Calculated properties

orthorhombic Hf3ZrO8 in Pmm2, Ta-for-Hf substitution (Ta_Hf) (site 2 of 2), 1 out of 6 / MACE-MPA-0 (machine-learned potential) / substitution energy E_sub: 2.1 eV
tetragonal Zn2CdSb2P4 in P-42m, Cu-for-Cd substitution (Cu_Cd), 1 out of 4 / PET-MAD-S 1.6 (machine-learned potential) / substitution energy E_sub: 0.8 eV
monoclinic Ti8Si7Ge in P2/m, Al-for-Si substitution (Al_Si) (site 5 of 5), 1 out of 14 / MACE-MPA-0 (machine-learned potential) / substitution energy E_sub: 0.2 eV
monoclinic SnPtSe4 in P2/m, As-for-Se substitution (As_Se) (next to 1 Pt and 2 Sn), 1 out of 16 / LDA (remark: doubtful: it includes the strain energy of another functional's geometry) / substitution energy E_sub: 0.8 eV